First-principles data

δ-ZrH2 in No. 225, r2SCAN lattice parameters and atomic positions; r2SCAN + spin-orbit coupling + Boltzmann transport with a constant mean free path (remark: the same calculation in r2SCAN missed its lab check; the lattice has imaginary phonons at 295 K in one or more functionals); ordinary weak-field Hall coefficient at 295 K (negative if electron-like) -1.35 ×10⁻¹⁰ m³/C